DFT results

| Compound | Symmetry | System | Functional | Remark | Vertical emission energy for recombination of a conduction band electron with the defect in charge state 0 [eV] |
|---|---|---|---|---|---|
| monoclinic HfO2 | P21/c | Fe on Hf's site, net spin 4 μB at charge 0 and 5 μB at charge -1 | HSE06 | the spin is unsure; such energies were too low in their lab check | 3.79 |